Simulation summary

| Formula | Symmetry | System | Functional | Mean distance to the nearest neighbour [Å] | Shortest distance from Be to its first shell of neighbours [Å] | Longest distance from Be to its first shell of neighbours [Å] |
|---|---|---|---|---|---|---|
| Be$_{2}$PtRu | P4/mmm | +1.2% shear strain between [100] and [001] | DFT-PBEsol | 2.389 | 2.375 | 2.907 |